Computed values

Compound & Symmetry & Theory & Result \\
\hline
orthorhombic Sc$_2$In$_3$Pb$_3$ & Pmmm, No. 47 & r2SCAN & average volume per atom 25.1 Å3/atom \\
orthorhombic BaCd$_2$TlSb$_3$ & Imm2, No. 44 & HSE06 & computed E$_g$^dir 0.59 eV \\
hexagonal rubidium hexafluorogermanate & P6$_3$mc, No. 186 & PBE & magnetic moment 0.00 μ_B/atom \\
hexagonal Lu$_3$Pt$_3$AlSi$_2$ & P-62m, No. 189 & PBE & average volume per atom 17.9 Å3/atom \\